amorphous In-Ga-Zn-O (In:Ga:Zn = 1:4:1), nearest metal to an H on metal at interstitial H (charge -1) by LAK on r2SCAN geometries (remark: such values missed their lab check; a learned potential made the glass; some sites include a lasting rearrangement of the glass; most sites probably have a lower form) → size of the quadrupole coupling C_Q of ⁶⁷Zn (mean over 5 sites where that is Zn) 24.8 MHz, size of the quadrupole coupling C_Q of ⁶⁷Zn (lowest of 5 sites where that is Zn) 15.6 MHz, size of the quadrupole coupling C_Q of ⁶⁷Zn (highest of 5 sites where that is Zn) 30.7 MHz, scatter (1σ) of the size of the quadrupole coupling C_Q of ⁶⁷Zn (over 5 sites where that is Zn) 5.8 MHz, size of the quadrupole coupling C_Q of ⁷¹Ga (mean over 21 sites where that is Ga) 19.4 MHz, size of the quadrupole coupling C_Q of ⁷¹Ga (lowest of 21 sites where that is Ga) 5.7 MHz